crystal	space group	case	method	remark	energy of substitution [eV]
Ga<sub>2</sub>Al<sub>3</sub>N<sub>2</sub>P<sub>3</sub>	P1	point defect Si<sub>Al</sub> (site 2 of 3), 1 in every 9 substituted	GGA-PBEsol	doubtful	0.94